First-principles data

Compound  Symmetry  System  Theory  Density of states N(E) averaged over approximately EF ± 0.4 eV [states/eV per atom]
Sn2Si6Ge3C5  Imm2  -  PBE+rVV10L  0.143
Rh2As  Fm-3m  -  r²SCAN+rVV10  0.367
Ag2CuSn  Pmn21  -  r2SCAN  0.248
Ti2WMoAl12  I4/mmm  -  revPBE  0.334
CoNi3Si8  Pm-3m  Mn substitutional on Ni (Mn_Ni), substituted fraction x = 1/6  PBE  0.248
ZrTiSi4  Amm2  neutral Si vacancy (site 2 of 4), 30-atom cell  r2SCAN  0.275
WTiMo2Te8  P3m1  neutral Te vacancy (V_Te) (site 8 of 8), 36-atom simulation cell  vdW-DF-C09  0.388
PtPdGe2  P21  -  r2SCAN  0.309